Pb$_{2}$S$_{3}$Se$_{3}$Sn$_{4}$ (space group Pm), neutral tin vacancy defect (Vac$_{\mathrm{Sn}}$) (site 1 of 4), 24-atom host supercell, chemical potentials taken from the elemental phases; RPBE (remark: doubtful: it includes the strain energy of another functional's geometry); formation enthalpy 1.03 eV
iridium, neutral nitrogen interstitial (N$_{\mathrm{i}}$), 27-atom host supercell, chemical potentials taken from the elemental phases; PET-OMat-S (machine-learned potential); formation enthalpy 3.07 eV
Ge$_{3}$Si$_{4}$Sn (space group Cm), neutral tin vacancy defect (Vac$_{\mathrm{Sn}}$), 32-atom host supercell, chemical potentials taken from the elemental phases; PET-OMat-S (machine-learned potential); formation enthalpy 2.48 eV
BeMgS$_{4}$Zn$_{2}$ (space group R3m), neutral zinc vacancy defect (Vac$_{\mathrm{Zn}}$) (site 1 of 2), 32-atom host supercell, chemical potentials taken from the elemental phases; SevenNet-0 (machine-learned potential); formation enthalpy 3.43 eV